## charge-neutral 180° DW in monolayer NbOI2-type NbOF2, started within a pair of chains, two walls per 4 cells
r²SCAN+rVV10 results
remark: not checked against measurements; the wall may be at a saddle, and functionals differ widely
domain-wall energy per unit length (negative when stripes are favoured): -1.31 meV/Å
domain-wall width from the steepest row-to-row gradient: 2.5 Å
maximum polar displacement between domain walls normalized to the single-domain value: 1.09

## charge-neutral 180° DW in monolayer NbOI2-type TiOI2, started between two chains, two walls per 2 cells
DFT-LDA results
remark: not checked against measurements; the gap closes, so it's sensitive to the k-mesh; the wall may be at a saddle, and functionals differ widely
domain-wall energy per unit length (negative when stripes are favoured): 0.10 meV/Å

## 1L SnGeTe2 (SnS-type, Ge/Te upper sublayer, Sn/Te lower sublayer) with a neutral 180° domain wall, started on a row with a lower metal, two walls per 6 cells
r²SCAN+rVV10 results
remark: not checked against measurements; the wall may be at a saddle, and functionals differ widely
domain-wall energy per unit length (negative when stripes are favoured): 57.05 meV/Å
maximum polar displacement between domain walls normalized to the single-domain value: 0.91

## uncharged 180° domain wall in an SnS-type monolayer of Ge2SSe (Ge and S above, Ge and Se below), started between two rows, two walls per 10 cells
DFT (PBEsol) results
remark: not checked against measurements; the wall may be at a saddle, and functionals differ widely
domain-wall energy per unit length (negative when stripes are favoured): 48.22 meV/Å
domain-wall width from the steepest row-to-row gradient: 6.1 Å
maximum polar displacement between domain walls normalized to the single-domain value: 0.97

## 1L PbSnSe2 (SnS-type, Sn/Se upper sublayer, Pb/Se lower sublayer) with a neutral 180° domain wall, started on a row with an upper metal, two walls per 10 cells
r²SCAN+rVV10 results
remark: not checked against measurements; the wall may be at a saddle, and functionals differ widely
domain-wall energy per unit length (negative when stripes are favoured): 15.25 meV/Å
domain-wall width from the steepest row-to-row gradient: 9.8 Å
maximum polar displacement between domain walls normalized to the single-domain value: 0.94